Computed values

r2SCAN+U with independent particles and r2SCAN+U's gap, where absorption reaches 1 per μm predicts that Ni$_2$SiO$_4$ spinel (remark: 0.39 eV above the gap) has an absorption onset (α = 1 μm⁻¹) of 4.08 eV.

r2SCAN+rVV10 predicts that Tl2GeS3 in P-1 has an atomic volume of 26 Å3/atom.

r²SCAN predicts that tetragonal AgCu$_2$AsTe$_4$ in I$\bar{4}$2m has an elastic shear modulus of 19 GPa and an elastic modulus of 50 GPa.

r²SCAN gives the (110) surface plane of D03 Fe$_3$Ga in Fm$\bar{3}$m a work function φ of 4.7 eV.

r²SCAN gives the (011) surface plane of orthorhombic Y$_3$BiO$_7$ in Cmcm a specific surface energy of 0.9 J/m2.

r2SCANh gives rhombohedral MgSn(BO$_3$)$_2$ in R$\bar{3}$ (remark: without LO-TO splitting) a highest phonon wavenumber at q = 0 (without LO–TO splitting) of 1264 cm⁻¹.

r²SCAN predicts that monoclinic Ni$_3$Pd$_4$ in C2/m has a transport spin polarization (negative if minority spins dominate) of 45 %, a lowest Drude plasma frequency in any crystal direction of 5.01 eV, a maximum plasma frequency over all directions of 5.43 eV, a ρλ of 9.5 10⁻¹⁶ Ω m², a ρ × λ (best axis) of 8.4 10⁻¹⁶ Ω m² and a resistivity scaling figure of merit ρ$_0$ × λ (worst axis) of 10.2 10⁻¹⁶ Ω m².

r²SCAN gives orthorhombic Cu$_8$GeS$_6$ in Pmn2$_1$ a net spin moment of 0.0 Bohr magnetons per atom.

Meep, on r2SCAN predicts that trigonal In$_7$Pb$_2$ in P$\bar{3}$1m has a wire-grid extinction ratio (ER) at λ = 248 nm of 14.0 dB and a transmittance of the wire-grid polariser at a wavelength of 248 nm of 50 %.

isotropic Eliashberg theory in r2SCAN predicts that orthorhombic MoP$_2$ in Cmc2$_1$ has a superconducting critical temperature T$_c$ from the isotropic Eliashberg equations of 0.0 K.

AMSET (on r2SCAN's bands) predicts that Hg3CrO6 in P-1 has an electron mobility (μ$_e$) in the PD of 12.3 cm2/V·s and a hole mobility in the photodiode of 1.1 cm2/V·s.

r2SCAN+U predicts that LiNi2O4 in Imma (remark: without scattering by spins) has a κ$_L$ along a at 300 K (BTE, r2SCAN+U) of 23.15 W/(m K), a lattice thermal conductivity along the b axis at 300 K (BTE, r2SCAN+U) of 29.13 W/(m K), a lattice thermal conductivity along the c axis at 300 K (BTE, r2SCAN+U) of 23.07 W/(m K), a largest principal value of the r2SCAN+U BTE lattice thermal conductivity tensor at 300 K of 29.13 W/(m K) and an average lattice thermal conductivity of the isotopically pure crystal at 300 K (BTE, r2SCAN+U) of 25.85 W/(m K).